DFT results

1. LaCo2As2 in I4/mmm: r²SCAN formation energy -0.76 eV atom⁻¹
2. ordered In0.25Al0.75As in P-43m: r²SCAN highest LO frequency of the IR-active modes 382 cm-1